Computed values

Task: estimate the LDA result for hexagonal MoP (-1.6% uniaxial strain along [0001]).
Answer: average lateral strain 0.546 %

Task: estimate the PBE result for Cu₂In₂Se₃S in C2, no. 5 (-0.8% uniaxial strain along [010]) (remark: doubtful).
Answer: average lateral strain 0.341 %